Simulation summary

LC-ωPBE-D3(BJ)/SMD//B3LYP-D4 run on aqueous cleavage of the Si-O bond of Si(C(CH3)3)(CH3)2-OSiH3 (a cluster model of a silylated oxide or low-k film) by OH⁻, 3 further explicit waters, etchant at 1 mol/L, associative path (remark: this method missed its lab check; the change with temperature is unreliable) finished: log₁₀(k_TST/s⁻¹) per bond (80 °C, [etchant] = 1 M) = -3.7